Computed values

At the r²SCAN+rVV10 level, the reaction Co(CO)3(NO) → Co(CO)3* + NO* at a full inhibitor layer of butanethiol (bound by BuSH → C4H9S* + ½ H2; 6.1 per nm²), less one molecule per cell, on clean copper (111) surface (cell footprint 1.48 nm²) (remark: not checked against measurements) shows a reaction energy (from the separated reactants to the adsorbed products) of 0.80 eV.

At the optB88-vdW//r²SCAN+rVV10 level, the reaction O-H* + Ir(MeCp)(chd) → O-Ir(MeCp)(chd·H)* (Ir(MeCp)(chd) = (1,3-cyclohexadiene)(methylcyclopentadienyl)iridium) at a full inhibitor layer of (dimethylamino)trimethylsilane (bound by SiMe3(NMe2) + H* → SiC3H9* + C2H7N; 2.8 per nm²) on OH-terminated amorphous SiO2 (4.1 OH nm⁻²) (cell footprint 1.45 nm²) (remark: not checked against measurements; from a constrained structure, not a true saddle; one patch of a glass that a learned potential made; the slab has a lower form) shows a transition-state energy (relative to the separated reactants) of 4.72 eV, an activation barrier (from the adsorbed state) of 5.56 eV and a shift of the transition-state energy by the inhibitor (inhibited less uninhibited surface, each at its best site) of 5.01 eV.